Task: estimate the r²SCAN+rVV10 result for a 6-atom Al cluster on bare TiC(100) (lowest flat-lying form).
Answer: closest Al···Al contact within the cluster 2.64 Å, closest contact with a surface C atom 2.00 Å, net atomic charge summed over the cluster, Bader method 3.48 e, net spin magnetization of the cluster by Hirshfeld partitioning 0.0 μ_B and E<sub>adh</sub> (vs. isolated cluster at its as-adsorbed geometry, positive if bound) 12.25 eV